DFT results

Crystal; System; Method; Remark; Result
MoO(acac)(ads) → MoO(ads) + acac(ads) on Mo(111); acac: acetylacetonate; rev-vdW-DF2; "this method missed its lab check; only an estimate, as no saddle converged"; transition-state energy relative to the adsorbed reactant 1.09 eV
bond-breaking step N2H4* → NH2NH* + hydrogen adatom on ruthenium (0001) with a preadsorbed NH density of 9.8 nm⁻²; 1.02 nm² cell; r2SCAN+rVV10//rev-vdW-DF2; "the same calculation in rev-vdW-DF2 missed its lab check on clean surfaces' barriers; the layer rearranges into a higher form than its reference, and a lower one may exist"; "transition-state energy relative to the adsorbed reactant 1.23 eV; activation energy of the reverse reaction from the separately adsorbed products 0.87 eV; apparent activation energy relative to the gas-phase reactant 0.25 eV; ΔEa,app (covered − clean), with gas-phase reference states 1.24 eV"